| Compound | System | Functional | C-H bond distance [Å] | Smallest bond length d(C–C) [Å] | Maximum C–C bond length [Å] | Bond length between adsorbate C and surface Ru [Å] | Height h above the top non-H atom of the adsorbate-free slab [Å] |
|---|---|---|---|---|---|---|---|
| pristine Ru(0001) | C atom (bonded to H and 2 C, and to Ru of the surface; one of 4 alike) of intact adsorbed CpH, surface concentration Γ = 0.99 nm⁻² | r²SCAN+rVV10 | 1.08 | 1.43 | 1.52 | 2.17 | 2.2 |